Calculated properties

At the RPBE//r2SCAN+rVV10 level, the removal of one surface atom as AlF3(g) on structurally rearranged fluorine-bearing amorphous Al2O3 with 2.7 oxygen atoms per square nanometer each replaced by 2 F (1.11 nm² cell) (remark: not checked against measurements; an upper bound; one patch of a glass that a learned potential made) shows a removal energy of the most easily removed site found, with surface species providing any ligands of 1.50 eV.
At the rev-vdW-DF2//r2SCAN+rVV10 level, the reaction H* + H* → H2(g) (recombinative desorption) at neighbouring atoms of two dimers in one row (Ge-H and Ge-H) on H-passivated Ge(001) (2×1) in which the first atom's dimer partner is one Sn atom (2.56 nm² cell) (remark: not checked against measurements) shows an E_rxn to fully separated products of 1.12 eV, a reaction energy, final state = products on the surface before desorption of 1.06 eV and an E_des (product) of 0.06 eV.
According to DFT (PBEsol), an interstitial O atom in GaSb (in the lowest form on its migration path) (remark: not checked against measurements) has a relaxation volume ΔV_rel of the 0 charge state of 14.8 Å3.
At the r2SCAN + a Boltzmann size-effect model level, Mg2Rh (space group #139) ((100) top surface, current in that plane and perpendicular to [010], single crystal with fully diffuse surfaces) (remark: not checked against measurements; its bulk resistivity comes from a calculation that missed its lab check) shows a ρ(295 K) of a square wire, w = h = 5 nm of 24.9 μΩ cm, a ρ(295 K) of a square wire, w = h = 10 nm of 14.6 μΩ cm and a ρ(295 K) of a square wire, w = h = 20 nm of 9.49 μΩ cm.
According to B2GP-PLYP-D3(BJ)//ωB97X-D3(BJ), gaseous CF3COMe (name: 1,1,1-trifluoroacetone) (remark: not checked against measurements) has a vertical detachment energy of the anion of 0.89 eV.
According to harmonic transition-state theory on r2SCAN+rVV10//rev-vdW-DF2, the surface reaction W(OH)_ads → WO_ads + H_ads on single-crystal W(110) (remark: the same calculation in rev-vdW-DF2 missed its lab check on barriers) has a log10 kf(200 °C) in s⁻¹ of 2.3, a log10 kf(300 °C) in s⁻¹ of 4.0, a log10 kf(400 °C) in s⁻¹ of 5.2 and a 300 °C reverse rate constant per site at unit coverages, log10(k/s⁻¹) of -0.8.
At the r2SCAN meta-GGA level, a Ga atom (bonded to 4 O; 3.69 Å from the defect) at interstitial H (charge +1; as a hydroxyl; nearest metals In at 2.6 Å, Zn at 2.6 Å, In at 2.6 Å, In at 2.6 Å and In at 2.7 Å) in amorphous 5:1:3 indium-gallium-zinc oxide (remark: not checked against measurements; a learned potential made the glass; without the cell's charged background, about 0.2 eV higher per unit of positive charge; with the core hole its sign may differ) shows a ΔEB(Ga 1s, initial state) with respect to the pristine-film Ga average of -0.10 eV and an initial-state Ga 1s core-level binding energy shift relative to the same atom in the defect-free structure of 0.05 eV.
According to HSE06-D3(BJ)//r2SCAN+rVV10, the reaction [C11H19O2]* + RuO4 → [C11H19O2]O2RuO2* at a full inhibitor layer of 2,2,6,6-tetramethyl-3,5-heptanedione (enol) (bound by Hthd + OH* → C11H19O2* + H2O; 1.4 per nm²), less one molecule per cell, on amorphous SiO2 with 4.1 OH/nm² (1.45 nm² cell) (remark: not checked against measurements; an unconfirmed saddle; one patch of a glass that a learned potential made; the slab has a lower form) has a transition-state energy relative to the separated reactants of -0.19 eV and an activation barrier from the adsorbed state of 0.40 eV.
At the r2SCAN meta-GGA level, an O atom (bonded to 3 Ga and 1 Zn; 2.67 Å from the defect) at an O vacancy holding one H (charge -1; as H on metal; the missing O was bonded to 3 Ga; nearest metals Ga at 1.5 Å, Ga at 1.7 Å, Ga at 2.1 Å, Ga at 3.2 Å and Ga at 3.4 Å) in amorphous Ga-Zn mixed oxide with a molar Ga-to-Zn ratio of 5:1 (remark: such values missed their lab check; a learned potential made the glass; metals trap two of the electrons, and in HSE06 such forms are almost never as stable as charge +1) shows a NQCC C_Q for ¹⁷O of 4.31 MHz and an EFG asymmetry parameter η of 0.60.
At the RPBE on PBEsol geometries level, Au on Rh's site at the 1/2⟨110⟩ edge dislocation in Rh (space group Fm-3m) (Burgers vector 1/2⟨110⟩, line along ⟨112⟩, glide plane (111), one defect per 9.3 Å of line) (remark: the same calculation in r2SCAN missed its lab check in other metals) shows an Eb to the dislocation, positive if attractive of 0.45 eV.
At the a collision-limit estimate on CCSD(T)//PBE0-D3(BJ) level, the gas-phase reaction Sb(OiPr)3 → Sb(OiPr)2 + OiPr (remark: not checked against measurements) shows a log10 of the upper-bound first-order rate constant (s⁻¹) in the high-pressure limit at 200 °C of -16.7, a log10 of the upper-bound first-order rate constant (s⁻¹) in the high-pressure limit at 300 °C of -10.2 and a log10 of the upper-bound first-order rate constant (s⁻¹) in the high-pressure limit at 400 °C of -5.7.
According to r2SCAN meta-GGA, Mg incorporated on the Al sublattice in Al3Sc (space group #221) (rich limits set by the pure elements or spontaneous vacancies, ignoring other compounds) (remark: not checked against measurements) has a heat of solution of bulk magnesium at the Al-rich limit of 0.50 eV and a heat of solution of bulk magnesium at the Sc-rich limit of -0.16 eV.